We ran r²SCAN on monoclinic NiIr₃Ge₄ [No. 6] and found that its stiffness coefficient c11 is 357 GPa, its stiffness coefficient c12 is 147 GPa, its stiffness coefficient c13 is 131 GPa, its stiffness coefficient c22 is 208 GPa, its stiffness coefficient c23 is 137 GPa and its stiffness coefficient c33 is 252 GPa.

We ran r²SCAN on monoclinic K₂Si₂O₅ (potassium disilicate) [No. 9] and found that its stiffness coefficient c11 is 50.5 GPa, its stiffness coefficient c12 is 25.8 GPa, its stiffness coefficient c13 is 17.2 GPa, its stiffness coefficient c22 is 101 GPa, its stiffness coefficient c23 is 26.7 GPa and its stiffness coefficient c33 is 108 GPa.

When monoclinic C₁₀H₆AgNO₂ [No. 15] is calculated with r2SCAN+rVV10, the stiffness coefficient c11 is 47.5 GPa, the stiffness coefficient c12 is 26.0 GPa, the stiffness coefficient c13 is 26.0 GPa, the stiffness coefficient c22 is 36.4 GPa, the stiffness coefficient c23 is 17.0 GPa and the stiffness coefficient c33 is 23.6 GPa.

When monoclinic KCeSiS₄ [No. 4] is calculated with r2SCAN+rVV10, the stiffness coefficient c46 is -0.8 GPa.

When monoclinic La₆SbAs₃P₂ [No. 12] is calculated with r2SCAN+rVV10, the stiffness coefficient c44 is 67.9 GPa, the stiffness coefficient c55 is 36.9 GPa, the stiffness coefficient c66 is 33.0 GPa, the stiffness coefficient c15 is 16.0 GPa, the stiffness coefficient c25 is -8.5 GPa and the stiffness coefficient c35 is -7.2 GPa.

We ran r²SCAN on devitrite (Na₂Ca₃Si₆O₁₆) and found that its stiffness coefficient c44 is 42.1 GPa, its stiffness coefficient c55 is 41.5 GPa, its stiffness coefficient c66 is 24.5 GPa, its stiffness coefficient c14 is -7.8 GPa, its stiffness coefficient c15 is 1.4 GPa and its stiffness coefficient c16 is 0.0 GPa.

We ran r²SCAN on cubic Zr₃TiN [No. 221] and found that its stiffness coefficient c11 is 230 GPa, its stiffness coefficient c12 is 95.8 GPa and its stiffness coefficient c44 is 88.6 GPa.

We ran r²SCAN on monoclinic Be₃(AsO₄)₂·2H₂O [No. 15] and found that its stiffness coefficient c44 is 31.5 GPa, its stiffness coefficient c55 is 52.6 GPa, its stiffness coefficient c66 is 17.7 GPa, its stiffness coefficient c15 is 39.7 GPa, its stiffness coefficient c25 is 3.5 GPa and its stiffness coefficient c35 is 24.8 GPa.

When SrPdAgAs2 [P4/nmm] is calculated with r²SCAN, the stiffness coefficient c11 is 123 GPa, the stiffness coefficient c12 is 53.0 GPa, the stiffness coefficient c13 is 64.4 GPa, the stiffness coefficient c33 is 123 GPa, the stiffness coefficient c44 is 36.5 GPa and the stiffness coefficient c66 is 21.6 GPa.

When hexagonal Zr₄AuC₂P [No. 187] is calculated with r²SCAN, the stiffness coefficient c11 is 277 GPa, the stiffness coefficient c12 is 98.7 GPa, the stiffness coefficient c13 is 117 GPa and the stiffness coefficient c33 is 279 GPa.

When monoclinic TiPd₄Cu [No. 12] is calculated with r²SCAN, the stiffness coefficient c44 is 97.4 GPa, the stiffness coefficient c55 is 58.4 GPa, the stiffness coefficient c66 is 88.0 GPa, the stiffness coefficient c15 is -6.3 GPa, the stiffness coefficient c25 is 14.4 GPa and the stiffness coefficient c35 is -16.6 GPa.

When CrSn3Se6 [R3] is calculated with r2SCAN+rVV10, the stiffness coefficient c11 is 90.3 GPa, the stiffness coefficient c12 is 53.1 GPa, the stiffness coefficient c13 is 43.3 GPa, the stiffness coefficient c33 is 68.3 GPa, the stiffness coefficient c44 is 22.4 GPa and the stiffness coefficient c14 is -2.9 GPa.

When monoclinic C₁₁H₁₃NO [No. 4] is calculated with r2SCAN+rVV10, the stiffness coefficient c11 is 18.1 GPa, the stiffness coefficient c12 is 9.7 GPa, the stiffness coefficient c13 is 10.4 GPa, the stiffness coefficient c22 is 13.5 GPa, the stiffness coefficient c23 is 9.3 GPa and the stiffness coefficient c33 is 19.6 GPa.

When tetragonal ZnInGaTe₄ [No. 82] is calculated with r2SCAN+rVV10, the stiffness coefficient c11 is 49.5 GPa, the stiffness coefficient c12 is 21.5 GPa, the stiffness coefficient c13 is 27.9 GPa, the stiffness coefficient c33 is 50.6 GPa, the stiffness coefficient c44 is 27.9 GPa and the stiffness coefficient c66 is 23.7 GPa.

When tetragonal Y₂RuAg [No. 123] is calculated with r²SCAN, the stiffness coefficient c11 is 164 GPa, the stiffness coefficient c12 is 46.4 GPa, the stiffness coefficient c13 is 62.5 GPa, the stiffness coefficient c33 is 113 GPa, the stiffness coefficient c44 is 37.0 GPa and the stiffness coefficient c66 is 24.4 GPa.

When orthorhombic MnGa₂SbO₈ [No. 65] is calculated with r2SCAN+U, the stiffness coefficient c44 is 99.2 GPa, the stiffness coefficient c55 is 109 GPa and the stiffness coefficient c66 is 43.3 GPa.

We ran r²SCAN on RuRh2Ga3 [P4/mmm] and found that its stiffness coefficient c11 is 343 GPa, its stiffness coefficient c12 is 156 GPa, its stiffness coefficient c13 is 150 GPa, its stiffness coefficient c33 is 354 GPa, its stiffness coefficient c44 is 93.6 GPa and its stiffness coefficient c66 is 100 GPa.

When rhombohedral BiFeSc₂O₆ [No. 146] is calculated with r2SCAN+U, the stiffness coefficient c11 is 286 GPa, the stiffness coefficient c12 is 147 GPa, the stiffness coefficient c13 is 114 GPa, the stiffness coefficient c33 is 215 GPa, the stiffness coefficient c44 is 69.0 GPa and the stiffness coefficient c14 is 3.7 GPa.

We ran r²SCAN on tetragonal SrYPd₂ [No. 123] and found that its stiffness coefficient c11 is 107 GPa, its stiffness coefficient c12 is 42.7 GPa, its stiffness coefficient c13 is 35.4 GPa, its stiffness coefficient c33 is 110 GPa, its stiffness coefficient c44 is 19.0 GPa and its stiffness coefficient c66 is 25.9 GPa.

We ran r2SCAN+rVV10 on monoclinic Sn₆Te₃Se₂S [No. 12] and found that its stiffness coefficient c11 is 92.2 GPa, its stiffness coefficient c12 is 25.3 GPa, its stiffness coefficient c13 is 38.6 GPa, its stiffness coefficient c22 is 91.8 GPa, its stiffness coefficient c23 is 38.7 GPa and its stiffness coefficient c33 is 74.1 GPa.

When hexagonal Y₂RuGa₃ [No. 194] is calculated with r²SCAN, the stiffness coefficient c11 is 165 GPa, the stiffness coefficient c12 is 70.7 GPa, the stiffness coefficient c13 is 68.6 GPa, the stiffness coefficient c33 is 228 GPa and the stiffness coefficient c44 is 79.9 GPa.

When hexagonal BaHfSi₃O₉ [No. 188] is calculated with r²SCAN, the stiffness coefficient c11 is 177 GPa, the stiffness coefficient c12 is 68.4 GPa, the stiffness coefficient c13 is 81.0 GPa, the stiffness coefficient c33 is 196 GPa and the stiffness coefficient c44 is 54.4 GPa.

We ran r²SCAN on tetragonal Sr₂Ir₂GaSi [No. 99] and found that its stiffness coefficient c11 is 170 GPa, its stiffness coefficient c12 is 46.2 GPa, its stiffness coefficient c13 is 24.7 GPa, its stiffness coefficient c33 is 32.3 GPa, its stiffness coefficient c44 is 30.7 GPa and its stiffness coefficient c66 is 73.4 GPa.

We ran r²SCAN on orthorhombic Sc₅SeS₄ [No. 71] and found that its stiffness coefficient c11 is 174 GPa, its stiffness coefficient c12 is 31.5 GPa, its stiffness coefficient c13 is 102 GPa, its stiffness coefficient c22 is 242 GPa, its stiffness coefficient c23 is 32.1 GPa and its stiffness coefficient c33 is 175 GPa.

We ran r²SCAN on monoclinic Ca₇Mg₃ [No. 12] and found that its stiffness coefficient c44 is 13.1 GPa, its stiffness coefficient c55 is 6.6 GPa, its stiffness coefficient c66 is 14.8 GPa, its stiffness coefficient c15 is 5.2 GPa, its stiffness coefficient c25 is 1.1 GPa and its stiffness coefficient c35 is -4.0 GPa.

We ran r²SCAN on tetragonal Rb₄Ag₃F₁₀ [No. 139] and found that its stiffness coefficient c11 is 82.5 GPa, its stiffness coefficient c12 is 28.6 GPa, its stiffness coefficient c13 is 41.7 GPa, its stiffness coefficient c33 is 85.5 GPa, its stiffness coefficient c44 is 13.8 GPa and its stiffness coefficient c66 is 14.2 GPa.

We ran r²SCAN on CuZnP4O12 [C2/c] and found that its stiffness coefficient c44 is 41.9 GPa, its stiffness coefficient c55 is 38.1 GPa, its stiffness coefficient c66 is 38.9 GPa, its stiffness coefficient c15 is 0.9 GPa, its stiffness coefficient c25 is -4.8 GPa and its stiffness coefficient c35 is -7.7 GPa.

When monoclinic CdZnTeSe [No. 9] is calculated with r2SCAN+rVV10, the stiffness coefficient c11 is 85.0 GPa, the stiffness coefficient c12 is 30.7 GPa, the stiffness coefficient c13 is 45.5 GPa, the stiffness coefficient c22 is 84.9 GPa, the stiffness coefficient c23 is 45.4 GPa and the stiffness coefficient c33 is 67.3 GPa.

When triclinic ScAlV₂O₆ [No. 1] is calculated with r2SCAN+U, the stiffness coefficient c44 is 83.1 GPa, the stiffness coefficient c55 is 96.4 GPa, the stiffness coefficient c66 is 107 GPa, the stiffness coefficient c14 is 2.1 GPa, the stiffness coefficient c15 is 4.3 GPa and the stiffness coefficient c16 is -2.0 GPa.

We ran r²SCAN on monoclinic BaPd₂Sn₂ [No. 12] (remark: elastically unstable) and found that its stiffness coefficient c11 is 73.5 GPa, its stiffness coefficient c12 is 40.4 GPa, its stiffness coefficient c13 is 44.2 GPa, its stiffness coefficient c22 is 106 GPa, its stiffness coefficient c23 is 43.3 GPa and its stiffness coefficient c33 is 94.0 GPa.

When monoclinic Ba₃PTe [No. 11] is calculated with r2SCAN+rVV10, the stiffness coefficient c46 is 0.0 GPa.

When tetragonal Fe₂CoSi [No. 99] is calculated with r²SCAN, the stiffness coefficient c11 is 312 GPa, the stiffness coefficient c12 is 165 GPa, the stiffness coefficient c13 is 150 GPa, the stiffness coefficient c33 is 368 GPa, the stiffness coefficient c44 is 136 GPa and the stiffness coefficient c66 is 141 GPa.